First-principles data

According to ωB97X-D3(BJ) (ωB97X-V for some structures), the gas-phase protolysis WHCl4 + H2 → WH2Cl3 + HCl has a ΔS‡(298 K, 1 bar) relative to separated reactants on the doublet surface of -120.4 J/(mol K) and a ΔE_ZPE (doublet TS minus separated reactants) of 8.6 kJ mol⁻¹. According to ωB97X-D3(BJ), the gas-phase reaction SiH₃N(CH₃)₂ + (CH₃)₃CNH₂ → SiH₃NHC(CH₃)₃ + HN(CH₃)₂ has an activation entropy at 298 K and 1 bar relative to the separated reactants on the singlet surface of -192.3 J/(mol K) and a ZPE contribution to ΔH‡ relative to the separated reactants on the singlet surface of -2.8 kJ mol⁻¹. At the ωB97X-D3(BJ) level, the gas-phase reaction MoCl₄ + HBr → MoBrCl₃ + HCl shows a ΔS‡ for the triplet channel referenced to the isolated reactants (T = 298 K, p = 1 bar) of -132.5 J/(mol K) and a ΔZPVE from separated reactants to the transition state on the triplet PES of 4.5 kJ mol⁻¹. According to ωB97X-D3(BJ), the protolytic cleavage of a ligand from RuF₅ by (CH₃)₂NNH₂ yielding Ru(CH₃N(CH₃)NH)F₄ and HF in the gas phase has a ΔS‡(298 K, 1 bar) relative to separated reactants on the doublet surface of -205.3 J/(mol K) and a ΔE_ZPE (doublet TS minus separated reactants) of 0.9 kJ mol⁻¹. According to ωB97X-D3(BJ), the gas-phase protolysis Ta((CH3)3CN)(N(CH3)2)3 + CH3CH(CH3)OH → Ta(CH3CH(CH3)O)((CH3)3CN)(N(CH3)2)2 + HN(CH3)2 has an activation entropy at 298 K and 1 bar relative to the separated reactants on the singlet surface of -197.3 J/(mol K) and a ZPE contribution to ΔH‡ relative to the separated reactants on the singlet surface of -3.0 kJ mol⁻¹. According to ωB97X-D3(BJ), the gas-phase protolysis Nb((CH3)3CN)(N(CH3)2)3 + CH3OH → Nb((CH3)3CN)(N(CH3)2)2(CH3O) + HN(CH3)2 has an activation entropy at 298 K and 1 bar relative to the separated reactants on the singlet surface of -176.7 J/(mol K) and a ZPE contribution to ΔH‡ relative to the separated reactants on the singlet surface of -0.7 kJ mol⁻¹. According to ωB97X-D3(BJ) (ωB97X-V for some structures), the gas-phase protolysis Ni(dmap)2 + CH3OH → Ni(CH3O)(dmap) + Hdmap (Hdmap: 1-dimethylamino-2-propanol, dmap: 1-dimethylamino-2-propoxide) has a ΔS‡ for the triplet channel referenced to the isolated reactants (T = 298 K, p = 1 bar) of -149.5 J/(mol K) and a ΔZPVE from separated reactants to the transition state on the triplet PES of -11.9 kJ mol⁻¹.